[DLPNO-CCSD(T)/CBS//B3LYP-D4 plus ωB97M-V/SMD solvation] cleavage of the Si–N bond of the silicon nitride cluster model Si(NH2)3-NH2 by HCl in aqueous solution, extra explicit H2O: 3, etchant: 1 mol/L, preassociated, pathway: direct, no adduct (remark: this method missed its lab check): Gibbs free energy of the product complex relative to the separated reactants at 25 °C = -68.7 kJ mol⁻¹
[r²SCAN] SiO2 in #92, tetragonal α-cristobalite, [001] tension, other five stress components relaxed (remark: past the first instability in r2SCAN): effective elastic modulus of the slowest sound wave at tensile strain ε = 10% = 22.5 GPa, effective elastic modulus of the slowest sound wave at tensile strain ε = 12.5% = 12.4 GPa, effective elastic modulus of the slowest sound wave at tensile strain ε = 15% = 23.9 GPa, effective elastic modulus of the slowest sound wave at tensile strain ε = 17.5% = 21.9 GPa, effective elastic modulus of the slowest sound wave at tensile strain ε = 30% = 13.6 GPa, effective elastic modulus of the slowest sound wave at tensile strain ε = 50% = 5.9 GPa
[r2SCAN+rVV10] amorphous GeO2, one HF molecule, at one cell's bottleneck, in a ring of 9 Ge and 9 O atoms, centred 2.08 Å from the nearest atom of the undisturbed glass, closest contact H to O 2.19 Å, at the transition state (remark: a learned potential made the glass): net charge of the molecule from Bader analysis = -0.02 e, intramolecular bond length = 0.940 Å, maximum atomic displacement of the glass = 0.61 Å, deformation energy of the glass = 0.21 eV
[r²SCAN] RhSi in #62, self-supporting film (orientation (010), thickness 0.93 nm), decomposed using atomic-sphere projections, conduction along [100] at 300 K, film of 6 atomic planes: fraction of the ballistic conductance carried by layer 1 from the top (Rh/Si) = 23.7 %, fraction of the ballistic conductance carried by layer 2 from the top (Rh/Si) = 15.1 %, fraction of the ballistic conductance carried by layer 3 from the top (Rh/Si) = 11.3 %
[r²SCAN] AlN in #186, cleavage fracture on a (10-10) plane decorated with Mn_Al substitutional defects, hexagonal wurtzite, manganese sheet concentration 1.62 atoms per nm² or 1 for every 4 primitive 2D cells, uncharged cell, split between atomic planes spaced 1.79 Å, each surface exposing both Al and N (remark: not checked against measurements): change in rigid work of separation per Mn atom relative to the pure crystal = -1.58 eV, maximum traction under rigid separation = 41.7 GPa, peak traction change Δσ_max/σ_max,0 relative to the pure crystal = -6.4 %
[r2SCAN on HSE06 geometries] m-HfO2, (S_{O} + Ba_{Hf}) complex, charge +1, spin 1/2, on the O site with 3 Hf at a mean 2.08 Å, about C1 symmetry, nucleus: Hf with 6 O at 2.02 to 2.22 Å and 1 S at 2.48 Å, 2.48 Å from the atom with the most spin (remark: this charge is never the stable one): Voronoi spin population of the atom = 0.003 electrons
[r2SCAN+rVV10] Zn_6 on O-terminated TiN(111), O filling every site of the next N layer, most stable cluster geometry obtained, surface reaction not included (remark: this method missed its lab check; a larger cell may hold a lower, longer shape; an idealized termination): energy gain per atom on clustering of isolated adatoms (positive if clustering is favourable) = 0.85 eV, energy required to detach a single atom from the cluster onto the bare surface as an isolated adatom = 1.09 eV, formation energy per atom with respect to bulk metal = 0.68 eV, energy released per atom on forming the adsorbed cluster from free gas-phase atoms (positive if exothermic) = 1.01 eV, energy required to break up into separate 4- and 2-atom clusters on the surface = 0.61 eV, energy required to break up into separate 3- and 3-atom clusters on the surface = 0.35 eV
[HSE06 on r2SCAN geometries] amorphous 2:1:1 indium-gallium-zinc oxide, Ga atom (bonded to 4 O; 3.96 Å from the defect) at an O vacancy (charge 0; the missing O was bonded to 1 In and 2 Ga; nearest metals In at 1.6 Å, Ga at 1.7 Å, Ga at 2.2 Å, Zn at 3.4 Å and Zn at 3.5 Å) (remark: such values missed their lab check; a learned potential made the glass): ⁷¹Ga quadrupole coupling constant (C_Q) = -12.4 MHz
[G0W0@ωB97X-D3(BJ)//ωB97X-D3(BJ)] gaseous CClBrI2, name: bromochlorodiiodomethane: BE of occupied level 1 (levels counted from the highest, degeneracies grouped) = 9.6 eV, BE of occupied level 2 (levels counted from the highest, degeneracies grouped) = 9.9 eV, BE of occupied level 3 (levels counted from the highest, degeneracies grouped) = 10.1 eV, BE of occupied level 4 (levels counted from the highest, degeneracies grouped) = 10.6 eV, BE of occupied level 5 (levels counted from the highest, degeneracies grouped) = 10.8 eV, BE of occupied level 6 (levels counted from the highest, degeneracies grouped) = 11.2 eV
[GGA-PBEsol] amorphous InGaZnO4 surface model (OH coverage = 6.9 nm⁻²), band of the O-H stretch of weakly hydrogen-bonded OH bonded to Ga and In (one mode per cell) at the reacting site before the step O-Si(SiCl3)Cl2* + H2O → O-Si(SiCl3)Cl(OH)* + HCl (earlier: Si2Cl6 binds at O-H and loses Cl as HCl; SiCl3 = trichlorosilyl), supercell cross-section 1.2 nm² (remark: not checked against measurements; one small patch, and a learned potential made the glass): per-cell infrared absorption intensity for light polarized normal to the surface = 42 km/mol
[DFT-LDA] monolayer Al2Te3 in the α-In2Se3 structure, in a form with sixfold metals and the middle anion off-centre, on the polar form's lattice (remark: not checked against measurements; the gap closes away from the polar form, so it's sensitive to the k-mesh): ΔE relative to the polar phase = 35.42 meV per 5-atom cell
[HSE06-D3(BJ) on r2SCAN+rVV10 geometries] one B atom on a free-standing hexagonal BN monolayer with one N atom and its three nearest neighbours removed and the 6 atoms at the pore edge replaced by O (remark: barely checked against measurements): BE at the most stable site (vs. gas-phase atom, positive if bound) = 2.43 eV, lowest-energy-site energy relative to adsorption on the pristine layer = -1.84 eV
[HSE] anatase (TiO2), Pd_{Ti}: FWHM at room temperature of the luminescence from hole capture by a centre of charge -1 = 0.68 eV
[r2SCAN+rVV10] monoclinic ZrO2(-111) hydroxylated to 4.5 bridging OH/nm², reaction O-AlEt2* + H2O → O-AlEt(OH)* + C2H6 (co-reactant's ligand exchange; following O-H* + AlEt3 → O-AlEt2* + C2H6; the grafted Al is bonded to two O of the surface), slab area 1.33 nm² per cell: ZPVE correction to ΔE‡ referenced to the adsorbed reactants = -0.07 eV, ΔZPE‡ relative to the separated reactants = 0.01 eV, vibrational zero-point contribution to the adsorption energy ΔE_ads in the pre-reaction complex = 0.08 eV
[optB88-vdW//rev-vdW-DF2] SiCl3OCH(CH2N(CH3)2)(CH3) adsorbed on Ni/Si-terminated NiSi(010) (axes b < a < c) (remark: the same calculation in rev-vdW-DF2 missed its lab check; the surface itself rearranges): ΔE_ads (negative for stable adsorption) = -1.46 eV, formation energy (against CH4(g), NH3(g), H2O(g), SiH4(g), HCl(g) and H2(g)) = -0.49 eV
[LAK on r2SCAN geometries] a-In-Ga-O (cation ratio In:Ga = 2:1), In atom (neighbours O at 2.05, 2.11, 2.14, 2.22 and 2.23 Å; nearest metal In at 3.22 Å; 2.34 Å from the defect) at an O vacancy (charge +2; the missing O was bonded to 4 In; nearest metals In at 2.2 Å, In at 2.3 Å, In at 2.3 Å, In at 2.5 Å and In at 3.6 Å) (remark: such values missed their lab check, which had only other elements; a learned potential made the glass; the sign means little, as η is near 1): C_Q(¹¹⁵In) = -295 MHz, asymmetry parameter of the nuclear quadrupole interaction = 0.95